DFT (r2SCAN) gives Fe5ZrO3 (P31m) (on the lattice of ZrTi5O3) a magnetic moment of 1.74 μ_B/atom.